Computed values

A neutral vacancy on the Se sublattice (next to 1 Ag and 1 Se) in CsAgSe4 [#19] (24-atom cell, μi = μi(pure element)) was studied in SCAN (remark: doubtful: it includes the strain energy of another functional's geometry), where its formation energy equals 0.62 eV.

Within HSE, Ge11Si5 [#160] is found to have a computed widest gap near the Fermi level of 1.035 eV and a computed gap between filled and empty levels of 1.035 eV.

The (11-20) surface of Zr4GaSnC2 [P-6m2] (5.0 Å film) was studied in GGA-PBEsol (remark: doubtful), where its density of states within about 0.2 eV of the Fermi level equals 0.715 states/eV per atom.

MgAgPdAl2 [#2] was studied in GGA-PBEsol, where its volume equals 16.5 Å³/atom.

The (001) facet of CrAsSe [#198] (9.0-Å-thick slab) was studied in GGA-PBEsol, where its mean distance to the nearest neighbour equals 2.434 Å, its distance between the film's outermost nuclei equals 7.388 Å and its shortest distance between two atoms equals 2.408 Å.

Within GGA-PBEsol, a Sb atom occupying a Te lattice site in Cu2Al2S3Te [#5] (1/4 substitution) (remark: doubtful) is found to have a substitution energy of 1.42 eV.

The (010) facet of Na5Cl4Br [#12] (8.0-Å-thick slab) was studied in HSE, where its surface energy equals 0.31 J/m2.

The (110) facet of AuO [#14] (10.9-Å-thick slab) was studied in HISS, where its electron affinity equals 6.48 eV.

Au7Sb3 [#2] was studied in r²SCAN, where its density of states within about 0.4 eV of the Fermi level equals 0.351 states/eV per atom.

Sn substituting for Bi in Sr3Bi2Se6 [R-3m] (1 in 6) was studied in SCAN+rVV10, where its net spin moment of the cell equals 0.998 μB and its largest spin moment on one atom equals 0.227 μB.

The (110) facet of TiPd4 [#87] (13.1-Å-thick slab) was studied in GGA-PBEsol, where its density of states within about 0.2 eV of the Fermi level equals 0.904 states/eV per atom.

Hf7Nb12Mo2W7C21 [#146] (widely separated impurity pair) was studied in rev-vdW-DF2 (remark: doubtful: it includes the strain energy of another functional's geometry), where its interaction energy of the pair (negative for attraction) equals 0.927 eV.

A Li atom occupying an Ag lattice site (12-fold site) in Sr2Pt5Ag5 [#47] (1/10 substitution) was studied in GGA-PBEsol, where its density of states within about 0.4 eV of the Fermi level equals 0.379 states/eV per atom.

The (110) facet of Mg3ScNi4 [#123] (6.5-Å-thick slab) was studied in GGA-PBEsol, where its work function equals 4.09 eV.

A neutral vacancy on the F sublattice in Cs2NaTiF6 [#225] (supercell size: 30 atoms) was studied in GGA-PBEsol, where its largest shift of a host atom equals 0.105 Å.

A (11-20) slab of PdAgSn2 (ca. 10 Å thick) was studied in HSE, where its work function equals 4.48 eV.

Within GGA-PBEsol, a Mg atom occupying a Ti lattice site in TiW7 [#229] (1/4 substitution) is found to have a substitution energy of 2.81 eV.

Sc3Rh2PdGa3 [#189] was studied in r²SCAN, where its formation energy equals -0.92 eV/atom.

Within AM05, a neutral Zn-on-Hg antisite (next to 3 Se and 1 Te) in HgZnSeTe [#160] (32-atom cell, μi = μi(pure element)) (remark: doubtful: it includes the strain energy of another functional's geometry) is found to have a formation energy of -0.33 eV.

A neutral La-on-Al antisite (5-fold site) in La2Pt4Al3Si [#115] (30-atom cell, μi = μi(pure element)) was studied in r²SCAN, where its formation energy equals 1.74 eV.

A S atom occupying a F lattice site (site 2 of 3) in Pd2F5 [#2] (1/20 substitution) was studied in SevenNet-l3i5 (machine-learned potential), where its substitution energy equals 1.84 eV.

The (110) facet of TbHg [#221] (5.2-Å-thick slab) was studied in GGA-PBEsol, where its surface energy equals 0.93 J/m2.

Within GGA-PBEsol, an Ir atom occupying a Si lattice site in silica [#182] (1/12 substitution) is found to have a net spin moment of the cell of 1 μB and a largest spin moment on one atom of 0.386 μB.

A neutral vacancy on the Cu sublattice (4-fold site) in Sr2Cu3Se2O2 [#139] (supercell size: 36 atoms) was studied in GGA-PBEsol (remark: doubtful: a missing or small moment may come from starting with too little spin, or none), where its density of states within about 0.4 eV of the Fermi level equals 0.295 states/eV per atom.